First-principles data

crystal  symmetry  method  bulk modulus [GPa]
Zr2NbRu5Si2  P4/mbm  r²SCAN  230
La2CoRuGe2  P-4m2  r²SCAN  66